crystal, symmetry, method, remark, net spin moment [μB per atom]
orthorhombic Ag2BaSiTe4, I222, r²SCAN+rVV10, -, 0.00
Ti6OsSb, Pm-3, DFT-r2SCAN, the magnetic order is undecided, 0.06
rhombohedral PbNa, R-3m, r²SCAN+rVV10, -, 0.00
Lu2NbRu2Ir, P4/mmm, DFT-PBEsol, -, 0.00
cubic Be4N2S, Fd-3m, DFT-r2SCAN, -, 0.00
orthorhombic BiZnCaSrAs, Pnma, DFT-HSE06, -, 0.00
orthorhombic tungsten diboride, Pmmn, DFT-r2SCAN, -, 0.00
hexagonal terbium monotelluride, P63/mmc, DFT-r2SCAN, 4f moments left out, 0.00
tetragonal HfBa2S4, I4/mmm, DFT-HSE06, -, 0.00
tetragonal Mo2Si3, I4/mmm, r²SCAN+rVV10, -, 0.00
C15 Pd2Ca, -, DFT-r2SCAN, -, 0.00
monoclinic SnP2S7, C2, r²SCAN+rVV10, -, 0.00